Simulation summary

Cu2OsSbO6 (R-3)
functional: r2SCAN+U
net spin moment: 0.00 μB per atom

AlNi4S4 (No. 215)
functional: r2SCAN
net spin moment: 0.46 μB per atom

MnMg2LiN4 (No. 31)
functional: r2SCANh
net spin moment: 0.00 μB per atom

Sn2Al3Nb15 (No. 115)
functional: r2SCAN
net spin moment: 0.00 μB per atom